Calculated properties

According to DFT (PBEsol), Ti2Mo4Co7 [R3m] has a D_calc of 9.270 g/cm3, an average distance from each atom to its closest neighbor of 2.441 Å, a unit cell dimension a of 4.700 Å, a c lattice constant of 25.06 Å and an average distance from the Ti site to its first coordination shell of 2.770 Å.